- Ca$_{3}$Ag$_{3}$PBi$_{2}$ [P$\bar{6}$, No. 174]: r2SCAN+D3(BJ) ΔE$_{f}$ -0.73 eV per atom
- KCuH$_{3}$ [I4/mcm, No. 140], under uniaxial strain of -1.2% in the [110] direction: PET-OMat-S+D3(BJ) (machine-learned potential) (remark: doubtful: the cells may differ in a second way, such as a distortion that only some of them made, so their differences needn't come from the stated change; without LO-TO splitting) highest-frequency Γ mode without LO–TO splitting 1534 cm-1